DFT results

crystal, symmetry, system, method, remark, computed energy band gap [eV], lab value
Be1 Mn4 Se2 Te3, Cm, -, PBEsol+DMFT, not the ground state, 2.33, -
Ge1 S4 Sn1, I-4, +1.5% biaxial strain in the (100) plane, HSE, -, 3.33, -
As1 Ba1 Ru1, P4/nmm, -2% biaxial strain in the (001) plane, HSE, -, 0.00, -
Cd1 O6 Sn2 Zn1, R3, -, HSE, -, 2.72, -
O6 Ti1 V3, R3, -, HSE, -, 1.16, -
zincblende SiGe, -, +1.5% biaxial strain in the (111) plane, HSEsol, -, 0.96, "Si0.5Ge0.5 (alloy, amorphous): optical gap = 1.45 eV (film, hydrogenated a-Si,Ge:H, about 50 at.% Ge, glow discharge, Tauc plot)"
double perovskite Sr2AlNbO6, -, -1% biaxial strain in the (110) plane, DD-r2SCANH, -, 5.46, -
Nb1 Pt1 Sn2 Te8, P2/m, -, rVV10, -, 0.00, -